Calculated properties

1. ScBi2Sb [Cmc21]: AM05 enthalpy of formation -0.35 eV/atom
2. RaAgSH [P4/nmm]: PET-MAD-S 1.6 (machine-learned potential) enthalpy of formation -0.86 eV/atom
3. LiZrPdAl [P-43m]: MACE-MPA-0 (machine-learned potential) enthalpy of formation -0.48 eV/atom
4. Hf6Si2BC [C2/m]: r²SCAN enthalpy of formation -0.79 eV/atom
5. Cr2CdC [R3m]: MACE-MPA-0 (machine-learned potential) enthalpy of formation 0.05 eV/atom
6. inverse perovskite Sr3SnO: N12 enthalpy of formation -1.40 eV/atom
7. C8H24Cl2AuN4O8 [P-1]: HSE06+D3(BJ) (remark: doubtful: it includes the strain energy of another functional's geometry) enthalpy of formation -0.17 eV/atom
8. Pd4Pt4Si3Ge [I4mm]: LDA (remark: doubtful: it includes the strain energy of another functional's geometry) enthalpy of formation -0.59 eV/atom